formula	symmetry	case	theory	remark	result
F_O in a-InGaZnO₄ (cooling rate 3 K/ps)	-	at an O site originally bonded to Ga at 1.87 Å, Zn at 2.06 Å, In at 2.12 Å	r²SCAN	a learned potential made the glass; not checked against measurements; one site in one model; includes a lasting rearrangement of the glass	Fermi level, counted upwards from the conduction band minimum, at which the ion takes two electrons and parts into a neutral O vacancy and a distant ion (charge +1) 0.68 eV
tetragonal O₃SrTi	I4/mcm	cobalt dopant on a titanium site (Co_Ti), net spin 2 μB at charge +1 and 1 μB at charge 0	HISS	the same atoms are lower as another defect; the spin is unsure; depends on the cell's size; may include a distortion of the host itself; from an extrapolated curve; such barriers missed their lab check, and real ones can be far lower	classical capture barrier from the configuration-coordinate curves (electron capture at charge +1) 2.18 eV
MoO₂I₂* dissociation to MoOI₂* + O* on Zn/Mo(110) with 14.3 Zn atoms/nm²	-	1.12 nm² cell	harmonic transition-state theory on optB88-vdW//rev-vdW-DF2	the same calculation in rev-vdW-DF2 missed its lab check on clean surfaces' barriers; DFT didn't follow the whole path; may be too fast, as any rise to the separated fragments isn't counted	log10 of the reaction probability per collision from the gas (300 °C) -0.9
hydroxylated (001) surface of monoclinic ZrO₂ with 7.5 bridging OH groups per nm²	-	Ta atom (in C12H29N3Ta; bonded to 3 N, and to 3 O of the surface) of the adsorbed product of the step O-H* + Ta(NtBu)(NEt2)3 → O-Ta(NtBu)(NEt2)2* + HNEt2, coverage 0.93 per nm²	PBEsol ΔSCF on r2SCAN+rVV10 geometries	not checked against measurements; the product may have lower forms; less sure for a transition metal in a compound	core-level Ta 4f7/2 binding-energy shift (relative to Ta bonded to 4 N in gaseous Ta(NtBu)(NEt2)3) 0.28 eV
reaction WOCl4* + Si* → WOCl3* + SiCl* on Si-terminated tetragonal WSi2(112) precovered with 12.1 O per nm²	-	1.24 nm² cell	rev-vdW-DF2	the barrier may be far too high, as the path may not begin at the reactant's lowest pose; the surface itself rearranges; the layer rearranges into a higher form than its reference, and a lower one may exist; may include a further rebuilding of the surface; a lower path may have been missed	W-Cl distance in the transition state (breaking bond) 3.21 Å; Cl-Si distance in the transition state (forming bond) 2.15 Å; magnitude of the transition state's imaginary frequency (rigid slab) 70 cm-1; net Bader charge on the adsorbate in the transition state -0.86 e; zero-point correction to the forward barrier -0.01 eV
amorphous Al₂O₃ on an amorphous InGaZnO₄ substrate	-	O vacancy with added S (charge +2; 5.6 Å into the amorphous Al2O3 from the interface; nearest its centre are S at 0.0 Å, O at 1.6 Å and Al at 2.3 Å) in a stack	PBEsol on HSE06 geometries	atoms' shifts narrowly missed their lab check; one small model of the interface; includes a wider rearrangement of the stack	initial-state Al 2p binding-energy shift caused by the defect (one atom 3.1 Å from the defect's centre) 0.63 eV; initial-state O 1s binding-energy shift caused by the defect (mean over 2 atoms 3.2 Å from the defect's centre, the lower in value of 2 sorts there) 0.57 eV; initial-state O 1s binding-energy shift caused by the defect (one atom 3.2 Å from the defect's centre, the higher in value of 2 sorts there) 1.01 eV; initial-state Al 2p binding-energy shift caused by the defect (one atom 3.2 Å from the defect's centre, the lower in value of 2 sorts there) 0.61 eV; initial-state Al 2p binding-energy shift caused by the defect (one atom 3.2 Å from the defect's centre, the higher in value of 2 sorts there) 0.67 eV; initial-state O 1s binding-energy shift caused by the defect (one atom 3.3 Å from the defect's centre, the 3rd highest in value of 3 sorts there) 0.50 eV
N interfacial diffusion along the coincidence boundary between Ir(111) and 3C-SiC(111) terminated by Si	-	matched at 4:3 surface cells, rotated by 30°, SiC strained by 1.9% and 1.9%	GGA-PBEsol	the same calculation in r2SCAN missed its lab check; an idealized interface	segregation energy from its most stable site in bulk Ir (negative if bound) -1.74 eV
HCOOH adsorbed on the hydroxylated (0001) surface of wurtzite ZnO with 5.6 bridging OH per nm²	-	coverage 0.92 per nm², reacted: split into OH (on Zn) and CHO (on O and Zn), 1 C-O bond opened	RPBE-D3//r2SCAN+rVV10	not checked against measurements; the slab has an unscreened polarization field; other products may be lower	reactive adsorption energy from the gas (negative if exothermic) -1.89 eV
aluminum nitride (AlN)	-	complex formed by a hafnium dopant on an aluminum site and an interstitial hydrogen atom (Hf_Al–Hᵢ), charge +1, spin 1/2, about Cs symmetry, nucleus: N with 4 Al at 1.89 to 1.90 Å, 2.29 Å from the atom with the most spin	HSE06	this charge is never the stable one	isotropic ¹⁴N hyperfine coupling a 8.29 MHz; axial ¹⁴N hyperfine coupling b (A∥ = a + 2b) 3.59 MHz; quadrupole coupling eQVzz/h of ¹⁴N -0.10 MHz; field-gradient asymmetry η 0.05; net spin on the atom (in its Voronoi cell) 0.065 electrons; net s spin on the atom (in its PAW sphere) 0.004 electrons
rutile O₂Ti	-	molybdenum dopant on a titanium site (Mo_Ti), net spin 0 μB at charge +2 and 1 μB at charge +1	DD-r2SCAN	depends on the cell's size	mass-weighted displacement ΔQ between the charge states (+2/+1) 2.75 amu^½ Å; largest displacement of an atom between the charge states (+2/+1) 0.14 Å
amorphous Ga-Zn-O with Ga:Zn = 1:2	-	Ga atom (with a share of the trapped electrons; neighbours O at 1.89, 1.93 and 1.94 Å; nearest metal Zn at 2.47 Å; 1.49 Å from the defect) at an O vacancy (charge 0; the missing O was bonded to 1 Ga and 2 Zn; nearest metals Ga at 1.5 Å, Zn at 1.5 Å, Zn at 2.1 Å, Ga at 3.2 Å and Zn at 3.4 Å)	r²SCAN	a learned potential made the glass	gain of s electrons in the atom's sphere (relative to the same atom without the defect) 0.10
amorphous In-Zn-O with In:Zn = 1:2	-	Zn atom (neighbours O at 1.92, 1.98 and 2.00 Å; H at 1.60 Å; nearest metal Zn at 2.69 Å; 1.6 Å from the defect) at an O vacancy holding one H (charge -1; as H on metal; the missing O was bonded to 1 In and 3 Zn; nearest metals Zn at 1.9 Å, Zn at 2.1 Å, In at 2.3 Å, Zn at 2.4 Å and Zn at 2.8 Å)	r2SCAN ΔSCF	not checked against measurements; a learned potential made the glass; it may ionize in a larger cell; metals trap two of the electrons, and in HSE06 such forms are almost never as stable as charge +1; without the cell's charged background, about 0.2 eV higher per unit of positive charge	core-level Zn 2p binding-energy shift (relative to its element's mean in the defect-free film) 0.22 eV
beta-Ga₂O₃	C2/m	complex formed by a zirconium dopant on a gallium site and an interstitial hydrogen atom (Zr_Ga–Hᵢ), charge 0, at a 6-fold site of Ga, Cs symmetry	HSE06 at r2SCAN's lattice	-	mean distance from H to 2 Ga neighbours (for the defect's H, 80-site cell, one k-point) 1.851 Å
ordered In₀.₇₅Al₀.₂₅As	P4̄3m	rhenium dopant on an aluminum site (Re_Al), an ordered alloy	HSE06	-	lowest stable charge 0.00 e
hydroxylated monoclinic HfO₂(1̄11) surface (2.3 terminal OH/nm², 2.3 bridging OH/nm²)	-	surface Hf atom (bonded to 6 O, and to O of the adsorbate; 1.9 Å below the adsorbate-free surface's top heavy atom; one of 4 alike) beside intact adsorbed Cr(CO)6, coverage 0.76 per nm²	HSE06 ΔSCF on r2SCAN+rVV10 geometries	its lab check passed, but had no case like this; its calibration, in a metal, may not carry over; a bond of the surface opens; less sure, as electrons probably drifted into a level that the hole pulls down; less sure for a transition metal in a compound	core-level Hf 4f7/2 binding energy (from the vacuum level of the adsorbate-free surface, calibrated to one measured line) 21.41 eV
hydroxylated hexagonal La2O3(0001), with 10.0 OH per nm²	-	N atom (in C6H19N3OTa; bonded to 2 C and Ta; accepting an H bond from O; one of 2 alike) of the adsorbed product of the step O-Ta(NMe2)4* + H2O → O-Ta(NMe2)3(OH)* + HNMe2 (earlier: Ta(NMe2)5 binds at O-H and loses NMe2 as HNMe2), coverage 0.83 per nm²	PBEsol ΔSCF on r2SCAN+rVV10 geometries	not checked against measurements; one of several forms of this termination; the surface is metastable, as it has a lower form; the product may have lower forms; a little less sure, as it converged slowly	core-level N 1s binding-energy shift (relative to N bonded to 2 C and Ta in gaseous Ta(NMe2)5, a mean over 5 such atoms) -1.53 eV
amorphous Hf₂Si₂O₅N₂ network	-	reaction Si-N + HCl → Si-Cl + H-N of one molecule with one Si-N bond, at one 1.72 Å bond picked as typical, with the attacked Si bonded to 2 O and 2 N, and the leaving N to 3 Si at angles of 109° and 128° to the bond	r2SCAN+rVV10	a learned potential made the glass; other bonds change too; the attacked bond doesn't fully break	zero-point correction to the transition-state energy (relative to the free gas and the empty glass) 0.01 eV; zero-point correction to the reaction energy (from the free gas and the empty glass) 0.16 eV
the reaction Cu(iPr-amd)* → Cu* + iPr-amd* on Al/Cu-terminated θ-CuAl2(101)	-	iPr-amd: N,N'-diisopropylacetamidinate	rev-vdW-DF2	this method missed its lab check; the saddle has no imaginary mode on a rigid slab	activation barrier from the adsorbed reactant 0.48 eV; energy of the transition state relative to the gas-phase reactant -3.99 eV
palladium silicide (PdSi)	Pnma	freestanding (001) thin film (t = 1.84 nm), 24 atomic layers, both faces Si-terminated and cut 0.73 Å above the next Pd layer	r²SCAN	-	density of states at the Fermi level 0.312 states/(eV atom)
(101) face of α-cristobalite SiO₂ bearing 2.4 –OSi(CH3)3 and 2.4 –OH groups per square nanometer	-	band of the bend of OH bonded to Si (mixed with the rock of CH3 bonded to Si; 2 modes per cell) at the reacting site before the step O-H* + HfCl4 → O-HfCl3* + HCl, 1.6 nm² cell	GGA-PBEsol	not checked against measurements; one of several forms of this termination	infrared intensity (per cell, field normal to the surface) 180 km/mol
hydroxylated rutile SnO₂(110) carrying 4.7 atop and 4.7 bridging OH per square nanometre, after 7.0 OH per square nanometre were swapped for Br	-	reaction OH(surface) + 1/2 Br2(g) → Br(surface) + 1/2 O2(g) + 1/2 H2(g), 1.29 nm² cell	RPBE//r2SCAN+rVV10	not checked against measurements; sensitive to the slab's thickness	mean reaction energy (from zero up to this coverage) 1.89 eV
wurtzite BeO	P6₃mc	complex formed by a boron dopant on a beryllium site and a beryllium-site vacancy (B_Be–V_Be), charge -1, Cs symmetry	HSE06 at r2SCAN's lattice	-	bond length B-O (the shortest at the defect) 1.419 Å
monocation [Pb(C₂H₇O₇P₂)(H₂O)₄]⁺ in water solution	-	distorted pentagonal pyramidal, singlet, ligand bound by 2 phosphoryl O, protonated at alcohol O and phosphoryl O ×3; ligand, in any protonation state: 1-hydroxyethane-1,1-diphosphonate	ωB97M-V/SMD//B3LYP-D4 with no outer waters	-	HOMO energy -10.331 eV; LUMO energy (may be a diffuse state) 0.576 eV; continuum solvation energy -356.9 kJ/mol; dipole moment (about the center of mass) 11.84 D
hexagonal BN	-	boron-on-nitrogen antisite defect (B_N), net spin 1 μB at charge -1 and 0 μB at charge -2	HSE06	-	mass-weighted displacement ΔQ between the charge states (-1/-2) 2.88 amu^½ Å; largest displacement of an atom between the charge states (-1/-2) 0.62 Å